Simulation summary

Within r2SCAN meta-GGA, Cl diffusion along the coincidence interface of Mo(110) with Si-terminated 3C-SiC(111) (matched at 6:5 surface cells, rotated by 19.5°, SiC strained by 2.3% and 0.2%) (remark: this method missed its lab check; an idealized interface; may depend on the cell's width) is found to have an activation energy difference relative to bulk diffusion, along the easiest direction of -0.63 eV and an activation enthalpy of s·δ·Dgb relative to volume diffusion, lowest-energy direction of -3.25 eV.
lanthanum grain-boundary diffusion along the CSL Σ5 (210)[001] symmetric tilt boundary in face-centred cubic rhodium was studied in RPBE (remark: the same calculation in r2SCAN missed its lab check; may depend on the cell's width), where its activation energy difference relative to bulk diffusion, along the easiest direction equals 0.53 eV and its activation enthalpy of s·δ·Dgb relative to volume diffusion, lowest-energy direction equals -2.58 eV.